MgS (P3m1, no. 156) ((0001) biaxial strain, ε∥ = +2%, ε⊥ = 0) was studied in HSE06@PBE, where its calculated band gap equals 4.08 eV.